r2SCAN+rVV10 gives one triplet O2 molecule in amorphous GeSe2 (at one cell's lowest site, centred 3.32 Å from the nearest atom of the undisturbed glass, closest contact O to Se 3.17 Å, at rest) (remark: a learned potential made the glass; the search can miss sites where the gas takes an electron or reacts) a net charge of the molecule from Bader analysis of -0.10 e, a molecular spin population as a fraction of that of the isolated molecule of 0.97, a molecular bond length of 1.232 Å, a largest shift in position of a host atom of 0.13 Å and a ΔE_strain of the amorphous host of 0.01 eV.